Simulation summary

When AuAgCo6In4 [P3m1] is calculated with DFT (r2SCAN), the net magnetic moment μ is 0.8 Bohr magnetons per atom.
When SrCuTeO6 [P-31m] is calculated with PBEsol+DMFT, the largest persistent d-electron local moment in the paramagnet is 0.191 Bohr magnetons, the largest instantaneous d-electron local moment is 0.936 Bohr magnetons and the mass enhancement factor is 1.162.
We ran MGGAC on Ag4CuCl5 [R3m] and found that its calculated E_gap is 0.7 eV.
When UCo4Sn [F-43m] is calculated with DFT (r2SCAN), the electronic DOS in a window of about ±0.2 eV centered on the Fermi energy is 1.082 states/eV per atom.
We ran r²SCAN+rVV10 on manganese(III) chloride [R-3] and found that its volume is 23 Å^3/atom.
We ran DFT-PBEsol on Sc3IrZn2 [I4/mmm] (+2% biaxial strain in the (001) plane) and found that its volume is 18 Å^3/atom.
When CaYLi2Sn2 [P-3m1] is calculated with SOGGA, the electronic DOS in a window of about ±0.2 eV centered on the Fermi energy is 0.444 states/eV per atom.
When VAgZn6 [P4/mmm] is calculated with DFT (r2SCAN), the crystallographic density Dx is 8.001 g/cc, the ⟨dNN⟩ is 2.662 angstrom, the a-axis length is 4.004 angstrom, the lattice constant c is 7.133 angstrom and the average distance from the V site to its 12 nearest neighbors is 2.705 angstrom.
We ran PET-OMat-S+D3(BJ) (machine-learned potential) on P4SO6 [P21/c] (at 1 GPa) and found that its lowest Γ-point phonon frequency excluding acoustic modes (imaginary reported as negative) is 45.37 cm^-1.
We ran DFT-PBEsol on Zr2N2O [C2/m] (+1% biaxial strain in the (100) plane) and found that its volume is 12 Å^3/atom.
When KLaHfTiO6 [F-43m] is calculated with DD-r²SCANH, the calculated Eg^dir is 4.520 eV.
We ran DFT-PBEsol on Cu4Al [R-3m] (+1.8% shear strain between [0001] and [11-20]) and found that its electronic DOS in a window of about ±0.2 eV centered on the Fermi energy is 0.323 states/eV per atom, its E(ε) − E(0) is 0.629 meV/atom and its shear stress is 0.938 GPa.